DFT results

V2O2Te in I41md, at 15 GPa; DFT-PBEsol; calculated E<sub>g</sub> 0.0 eV
Cl6 Pb2 Sr1 in I4/mmm; DFT (LDA); calculated E<sub>g</sub> 2.6 eV
C5 Hf1 N1 Nb3 Ti2 in Cm; DFT-PBEsol; a-axis lattice constant 13.56 angstrom; cell length b 3.128 angstrom; c lattice constant 6.265 angstrom; ρ 8.052 g/cm3; mean NN distance 2.164 angstrom; interaxial angle β in the conventional cell 103.2 deg
Fe2 O6 Sr1 Zr1 in Imm2, -0.5% biaxial strain in the (001) plane; DFT-PBEsol; distance from Fe to its farthest first-shell neighbor 2.061 angstrom; lattice strain Δd/d<sub>0</sub> of the (001) planes 0.404 %